DFT results

| compound | symmetry | case | functional | remark | result |
|---|---|---|---|---|---|
| TbGeSe3 | R-3 | - | r²SCAN+D4 | - | exfoliation energy 13.3 meV/Å²; exfoliation energy without the dispersion term 3.9 meV/Å² |
| tetragonal Ra2MgH2O2 | I4/mmm | - | hybrid DFT (HSE06) | - | formation energy -1.64 eV/atom |
| triclinic In8Ga6AlMoF32 | P-1 | - | DFT (r2SCAN) | - | density 4.65 g/cm³; energy above competing phases 41 meV/atom; cohesive energy 4.13 eV/atom |
| LiBa24Sb6I29 | Cm | (100) surface | DFT (r2SCAN) | - | surface energy 0.10 J/m2 |
| NiAs-type PtBi | P63/mmc | (10-10) facet | DFT (r2SCAN) | on (10−10), nearest to Bi and Pt | barrier to splitting gaseous H2S in r2SCAN 0.09 eV; barrier to splitting adsorbed H2S in r2SCAN 0.32 eV; transition-state energy for splitting H2S in r2SCAN 0.09 eV; energy of H2S's fragments side by side in r2SCAN -0.44 eV |
| triclinic LiCu4Mg5(SO4)5F5 | P-1 | - | DFT (r2SCAN) | - | density 3.45 g/cm³; energy above competing phases 67 meV/atom; cohesive energy 4.54 eV/atom |
| Ni16CuGa7Al8 | Cmm2 | (001) surface, slab: large | DFT (r2SCAN) | - | adsorption energy of H by r2SCAN -0.57 eV; adsorption energy of Cl by r2SCAN -1.18 eV; adsorption energy of H less that of Cl by r2SCAN 0.61 eV |
| GaAl3Te6 | P1 | (2-10) surface | r²SCAN+rVV10 | may be polar | surface energy 0.50 J/m2 |